AuCu3-type YSn₃; WC; average volume per atom: 25.2 Å^3/atom